Calculated properties

[PET-MAD-S 1.6 (machine-learned potential)] Ag7AuSn2Sb2 (Fmm2): B_0 = 75 GPa
[DFT-PBEsol] MoGe2C3 (P3m1), on the lattice of MoSi2C3: average DOS within approximately ±0.2 eV of the Fermi level = 0.191 states/eV per atom